Simulation summary

| crystal | symmetry | method | result |
|---|---|---|---|
| V4NbC4 (vanadium niobium carbide) | I4/m, #87 | PET-OMAD-S (machine-learned potential) | bulk modulus 250 GPa |
| VAlO3 (vanadium aluminum oxide) | R-3, #148 | r2SCAN | lattice constant a 4.873 Å; lattice constant c 13.54 Å; density 4.504 g/cm³; mean distance to the nearest neighbour 1.882 Å |